DFT results

formula & case & theory & remark & result \\
\hline
sinoite (disilicon dinitride oxide) & interstitial H atom, net spin 1 μB at charge 0 and 0 μB at charge -1 & hybrid DFT (HSE06) & one charge is never the lowest (negative U) & acceptor ionization energy (0/−) 3.21 eV; charge-state transition level (0/−) under the CBM 3.39 eV \\
(2×1)-reconstructed Si$_{0.5}$Ge$_{0.5}$(100) surface with each dimer atom terminated by one hydrogen atom & etch step (*Ge)(*Si)SiF2 + HF(g) → (*Ge)SiF3 + *SiH (HF breaking the Si-Si back bond; once the site has reacted with 1 HF), at the Si that starts bonded to F at 1.60, F at 1.61, Si at 2.35 and Ge at 2.39 Å, whose 2.35 Å bond breaks, 1.22 nm² cell & HSE06-D3(BJ)//r²SCAN+rVV10 with a ωB97M-V cluster correction & r2SCAN+rVV10 missed its lab check on barriers; one random arrangement of the alloy & E$_{act}$ (adsorbed reactants → TS) 1.75 eV; TS energy relative to isolated reactants 1.50 eV; E$_a$ (reverse) 2.83 eV \\